## α-diplatinum silicide, +0.5% uniaxial deformation along [001]
PBE results
min. optical phonon freq. at Γ (imag. as negative): 126.0 cm^-1